First-principles data

HSE run on ferroelectric orthorhombic HfO2, Si–Ta complex (Si_Hf–Ta_Hf) (remark: some electrons of Si_Hf–Ta_Hf(-4) may be the host's own; the host may rearrange around Si_Hf–Ta_Hf(-4)) finished: total magnetization for charge state q = -4 = 1 μ_B